With r²SCAN, we obtain for CuIn4 [I4/mmm] (-3% uniaxial strain along [100]) a calculated band-gap energy of 0.0 eV. With HSE06, we obtain for a 2D form of HfZr2Se6 a calculated band-gap energy of 1.1 eV. Calculations on ScInGa2O6 [R3] (+1.6% equibiaxial strain in (0001)) with PBE yield a calculated band-gap energy of 2.4 eV. Calculations on a sheet of NbWS4 (+2.4% biaxial strain in its plane) with LDA (VWN) yield a calculated band-gap energy of 0.0 eV. With HSE06, we obtain for Y2O3 [R-3c] a calculated band-gap energy of 6.1 eV. Experiment gives Y2O3 (cubic, Ia-3) a band gap of 5.6 eV. With PBEsol, we obtain for Ba2CaTi3O9 [P-3m1] a calculated band-gap energy of 1.8 eV. Calculations on MgSnO2 [Imma] (under uniaxial strain of -3.6% in the [010] direction) with PBE+D3(BJ) yield a calculated band-gap energy of 1.6 eV. With PBE0@PBE, we obtain for MgCdHF3 [Cmcm] (at 9 GPa) a calculated band-gap energy of 7.1 eV. Calculations on TlLiI2 [P4/mmm] with PBEsol yield a calculated band-gap energy of 1.4 eV. With PBE0@PBE, we obtain for AlN [P63/mmc] (initial structure: NiAs type) a calculated band-gap energy of 6.9 eV. Experimentally, AlN (P63mc) has a band gap of 6.28 eV. With WC, we obtain for LuYAl2O6 [P4/mmm] a calculated band-gap energy of 2.9 eV. Calculations on GaAl2PAs2 [P3m1] (under uniaxial strain of -0.75% in the [0001] direction) with PBEsol yield a calculated band-gap energy of 1.2 eV.